[LAK ΔSCF on r²SCAN geometries] amorphous InGaZnO4 (a-InGaZnO4), Ga atom (with a share of the trapped electrons; neighbours O at 1.89, 1.90 and 1.99 Å; nearest metal Zn at 2.58 Å; 1.32 Å from the defect) at an O vacancy (charge 0; the missing O was bonded to 2 Ga and 1 Zn; nearest metals Ga at 1.3 Å, Zn at 1.9 Å, Ga at 2.5 Å, Ga at 3.1 Å and Zn at 3.4 Å) (remark: not checked against measurements; a learned potential made the glass): core-level Ga 2p binding-energy shift (relative to its element's mean in the defect-free film) = -0.94 eV
[r²SCAN] wurtzite AlN with Y on 16.7% of the cation sites, (0001) film at -2% biaxial strain, one quasi-random Al40Y8N48 cell (remark: the same calculation in r2SCAN+rVV10 missed its lab check): electromechanical coupling kt² = 5.3 %
[B2GP-PLYP-D3(BJ)//ωB97X-D3(BJ)] dissociative ionization of gaseous TiHF3 into TiF3 + H⁺ + 2 e⁻ by electron impact (remark: not checked against measurements): thermochemical threshold energy at 0 K = 15.88 eV
[r²SCAN+rVV10] hydrogenated amorphous silicon carbide (SiC:H) with 42% H (modelled as Si40C44H60), one Ne atom, at one cell's lowest site, centred 2.41 Å from the nearest atom of the undisturbed glass, closest contact Ne to H 2.45 Å, at rest (remark: the glass is a bond-switching model): Bader charge of Ne = -0.02 e, largest displacement of an atom of the glass = 0.05 Å, strain energy of the glass = 0.00 eV
[r²SCAN+rVV10] antipolar Pbca ZrO2 (211) slab in vacuum (5 cation layers), Miller indices referred to a 10.1 × 5.3 × 5.1 Å cell, under -1.5% biaxial strain, clean surfaces (remark: not checked against measurements): mean bond length in cation layer 1 (counted from the surface, mean of both faces) = 2.117 Å, mean bond length in cation layer 2 (counted from the surface, mean of both faces) = 2.138 Å, mean bond length in cation layer 3 (counted from the surface, mean of both faces) = 2.138 Å
[ωB97M-V with measured sublimation enthalpies] reaction Ru(C6H6)(tmm)(g) + 10 HCOOH(g) → Ru(s) + 20 CO(g) + 16 H2(g), tmm: trimethylenemethane (remark: this method missed its lab check): reaction enthalpy at 298 K = 13.79 eV
[HISS + one-dimensional multiphonon theory with HSE06 coupling] quartz (SiO2) [P3_221, trigonal], palladium incorporated on the silicon sublattice (PdSi), overall spin moment 2 μB when the defect charge is 0, 1 μB when it is -1, metastable arrangement when it is -1 (remark: the spin is unsure; a lower state was found; from an extrapolated curve; other routes probably dominate; such values missed their lab check badly, and real capture can be far faster): direct multiphonon capture cross-section at 300 K (hole capture at charge -1) = 2.2e-22 cm²
[r²SCAN+rVV10] bare TiN(100), S atom (bonded to H and C, and to Ti of the surface) of intact adsorbed BuSH, coverage 0.86 per nm²: bond length S-H = 1.35 Å, bond length S-C = 1.83 Å, bond length S-Ti (to the surface) = 2.69 Å, height above the adsorbate-free surface's top heavy atom = 2.6 Å
[transition-state theory on ωB97M-V//r²SCAN+rVV10] amorphous Al2O3 with 7.2 OH per 100 Å² of surface, reaction [C5H7O2]* + HfCl4 → Cl* + [C5H7O2]HfCl3* at a full inhibitor layer of acetylacetone (enol) (bound by Hacac + OH* → C5H7O2* + H2O; 3.6 per nm²), A = 1.11 nm², P = 10 Pa (remark: not checked against measurements; a product has no bond to the surface, and might desorb; an unconfirmed saddle; one patch of a glass that a learned potential made; the slab has a lower form; with estimated vibrations): log10 of the net rate per site in s⁻¹, ignoring competing reactions (150 °C) = -2.6, log10 of the net rate per site in s⁻¹, ignoring competing reactions (250 °C) = 0.4, log10 of the net rate per site in s⁻¹, ignoring competing reactions (350 °C) = 1.6
[r²SCAN on HSE06 geometries] c-Si, substitutional cadmium (CdSi), charge -1, spin 1/2, about Cs symmetry, nucleus: Si with 4 Si at 2.35 to 2.36 Å, 3.72 Å from the atom with the most spin (remark: sensitive to the k-mesh; the isotropic part lacks core polarization): isotropic ²⁹Si hyperfine coupling a = -21.2 MHz, axial ²⁹Si hyperfine coupling b (A∥ = a + 2b) = -4.34 MHz
[PBEsol on HSE06 geometries] wurtzite GaN [P6_3mc, hexagonal], titanium interstitial (Ti_i), charge +2, spin 1, about C3v symmetry, nucleus: Ti with 6 N at 2.12 to 2.34 Å and 6 Ga at 2.34 to 2.65 Å, part of the defect and with the most spin: net spin on the atom (in its Voronoi cell) = 1.299 electrons
[r²SCAN] layered hexagonal GaN (layers constrained to be planar) co-doped with 2.08% Mg on the cation sublattice and 2.08% O on the anion sublattice, relaxed lattice parameters and positions (zero stress), one Ga47MgN47O SQS, no configurational averaging (remark: the same calculation in HSE06 missed its lab check): calculated band gap (counting any defect levels) = 1.86 eV
[r²SCAN+rVV10] unsupported 12-cation-layer (011) slab cleaved from ferroelectric o-HfO2 (Pca21), polar axis [001], coverage of 3 H2O per 37 Å² on each face, with 1 H⁺ per 37 Å² shifted from the positive face to the negative face (remark: not checked against measurements): mean Bader charge of H2O bound to no cations (at the polarization's negative face) = 0.00 e, mean bond length of H2O bound to 1 cation (at the polarization's negative face) = 2.24 Å, mean Bader charge of H2O bound to 1 cation (at the polarization's negative face) = 0.01 e
[r²SCAN on r²SCAN+rVV10 geometries] bare (110)-oriented molybdenum surface, O atom (in C5O5W; bonded to C, and to 2 Mo of the surface) of the adsorbed product of the step W(CO)6 → W(CO)5* + CO*, areal coverage of 0.89 per square nanometer (remark: the product may have lower forms): Bader charge of O (ground state) = -1.14 e, Bader charge of O (with the core hole, counting its charge) = -0.76 e, adsorbate's gain of Bader electrons with the core hole (which overstates the charge transfer) = 0.82
[LDA on r²SCAN+rVV10 geometries] free-standing (101) slab of tetragonal (P42/nmc) ZrO2 with 6 cation layers, indexed to lattice parameters 3.6, 3.6 and 5.2 Å, clean slab, each 45 Å² surface cell containing 1 O vacancy and 2 La on second-cation-layer Zr sites (remark: not checked against measurements; the doped film is only metastable): solution energy (taking up hexagonal La2O3 and giving off monoclinic ZrO2) = -0.418 eV per La, change on doping in the vacuum-level step (face near the dopants minus far face) = -1.15 eV
[optB88-vdW//rev-vdW-DF2] O2 adsorbed on Al-terminated RuAl(100) precovered with 16.7 O per nm², surface cell area 1.07 nm² (remark: the same calculation in rev-vdW-DF2 missed its lab check on clean surfaces; the surface itself rearranges; the layer rearranges into a lower form than its reference; it may split as it lands; the layer has a lower arrangement that the search missed): adsorption energy (negative if bound) = -2.87 eV, change in adsorption energy from the clean surface (positive if weaker) = 0.74 eV
[ωB97M-V//ωB97X-D3(BJ)] addition channel of the gas-phase WO2Cl2 + NH3 reaction leading to WO(NH2)(OH)Cl2 (remark: not checked against measurements): activation enthalpy at 298 K (from separated reactants, singlet path) = 68.3 kJ/mol
[CCSD(T)//ωB97X-D3(BJ)] TaO(OH)⁺ + O + 2e⁻ channel in electron ionization of gaseous TaO2(OH) (remark: not checked against measurements): thermochemical threshold energy at 0 K = 14.22 eV
[r²SCAN] diamond-cubic Ge [Fd-3m, cubic], Ga_i migration, path: the lowest for long-range travel, charge +1 (remark: this method missed its lab check): lowest principal value of the saddle's elastic dipole less the ground state's orientation average (positive if it expands the crystal) = -5.7 eV, middle principal value of the saddle's elastic dipole less the ground state's orientation average (positive if it expands the crystal) = 6.0 eV, highest principal value of the saddle's elastic dipole less the ground state's orientation average (positive if it expands the crystal) = 6.0 eV
[transition-state theory on rev-vdW-DF2//r²SCAN+rVV10] Cu (111), bare, HfCl4 adsorbed on a full inhibitor layer of butyl(dimethylamino)dimethylsilane (bound by SiMe2(nBu)(NMe2) → SiC8H20N* + ½ H2; 1.3 per nm²), 1.48 nm² supercell (remark: not checked against measurements; it binds more strongly between the inhibitors; rates may be too high at low temperature; with estimated vibrations): Arrhenius activation energy of molecular desorption (250 °C) = 0.39 eV, log10 of the rate constant of molecular desorption in s⁻¹ (150 °C) = 11.8, log10 of the rate constant of molecular desorption in s⁻¹ (250 °C) = 12.7
[ωB97X-D3(BJ)] gaseous MoOF4: dipole moment = 0.24 D
[LAK on r²SCAN geometries] amorphous In-Ga-Zn oxide (In:Ga:Zn = 1:3:6), Zn atom (bonded to 4 O at 1.89 to 2.07 Å), defect-free, quenched sample 2 (remark: such values missed their lab check; a learned potential made the glass): quadrupole coupling C_Q of ⁶⁷Zn = 25.8 MHz
[RPBE] TiSi2-type TiGe2, a < b < c (remark: not checked against measurements): squared Drude plasma energy (along a) = 23.1 eV², squared Drude plasma energy (along b) = 21.9 eV², squared Drude plasma energy (along c) = 21.2 eV²
[RPBE] cubic ZrN, tungsten incorporated on the zirconium sublattice (WZr) (remark: not checked against measurements): isotropic principal value of the elastic dipole (positive if it expands the crystal) = -6.6 eV
[scalar-relativistic r²SCAN] isolated Nb⁰–Ba⁰ atom pair, lowest electronic state identified: energy of the next electron configuration found above the lowest (1.6 Å apart) = 0.27 eV, energy of the next electron configuration found above the lowest (1.8 Å apart) = 0.19 eV, energy of the next electron configuration found above the lowest (2 Å apart) = 0.01 eV, energy of the next electron configuration found above the lowest (2.2 Å apart) = 0.23 eV, energy of the next electron configuration found above the lowest (2.4 Å apart) = 0.30 eV, energy of the next electron configuration found above the lowest (2.6 Å apart) = 0.23 eV
[r²SCAN on r²SCAN+rVV10 geometries] bare (010) surface of NiSi (space group Pnma, b < a and b < c), surface Ni atom (bonded to 5 Si, and to Hf of the adsorbate; 0.2 Å below the adsorbate-free surface's top heavy atom) beside intact adsorbed HfCl4, areal coverage of 0.89 per square nanometer (remark: the thin slab distorts; the surface is metastable, as it has a lower form): Bader charge of Ni (ground state) = -0.65 e, Bader charge of Ni (with the core hole, counting its charge) = -0.29 e
[r²SCAN] fcc Ir [Fm-3m, cubic], substitutional yttrium (YIr) (remark: the same calculation in PBEsol missed its lab check): isotropic principal value of the elastic dipole (positive if it expands the crystal) = 19.3 eV
[optB88-vdW//rev-vdW-DF2] elementary step SiHCl2* + * → SiHCl* + Cl* on NiSi2(111) with Si termination (remark: not checked against measurements): reaction energy (each species adsorbed separately) = -0.02 eV
[ωB97M-V//ωB97X-D3(BJ)] the gas-phase dissociation TeH(NMe2)⁻ (in loosely held pieces) → TeH + NMe2⁻ (remark: not checked against measurements): dissociation energy at 0 K = 1.82 eV
[optB88-vdW//rev-vdW-DF2] layer of O adatoms on the Mo/N-terminated β-Mo2N(001) surface, surface cell area 1.08 nm² (remark: not checked against measurements; the surface itself rearranges): mean formation energy per adsorbate (13.0 per nm², against O2(g)) = -2.99 eV
[r²SCAN ΔSCF] In-Ga-O in the amorphous phase (In:Ga at. ratio 1:1), O atom (neighbours Ga at 1.93 Å (which has 4 O), In at 2.08 Å (5 O), In at 2.22 Å (6 O), In at 2.32 Å (6 O); 2.05 Å from the defect) at an O vacancy (charge +2; the missing O was bonded to 4 In; nearest metals In at 2.1 Å, In at 2.2 Å, In at 2.5 Å, In at 2.7 Å and Ga at 3.7 Å) (remark: not checked against measurements; a learned potential made the glass; without the cell's charged background, about 0.2 eV higher per unit of positive charge): core-level O 1s binding-energy shift (relative to its element's mean in the defect-free film) = 0.52 eV
[r²SCAN] S substituting for Ni at the Σ5 (210)[001] symmetric tilt grain boundary in CsCl-type NiAl, substituting on the most compressed Ni site, one solute atom per 0.73 nm² (remark: not checked against measurements): segregation energy from a substitutional site in bulk NiAl (negative if bound) = -1.19 eV